DFT results

MS-B86bl run on Sb4AsPTeS3 in No. 8 (remark: doubtful: it includes the strain energy of another functional's geometry) finished: mixing enthalpy with respect to Cm Sb4As2TeS3 and Cm Sb4P2TeS3 = 5.663 meV atom⁻¹